Simulation summary

[r2SCAN+rVV10] beta-ZrF4 (100), ligand transfer F* + SiCl4 → Cl* + SiFCl3, which hands Cl to a top Zr atom (originally bonded to 6 F; already with 1 Cl in place of as many F), surface unit cell of 1.54 nm²: atomic charge of the reacting Zr atom at the transition state from Bader analysis = 2.76 e, atomic charge of the reacting F atom at the transition state from Bader analysis = -0.83 e, atomic charge of the reacting Si atom at the transition state from Bader analysis = 3.02 e, atomic charge of the reacting Cl atom at the transition state from Bader analysis = -0.69 e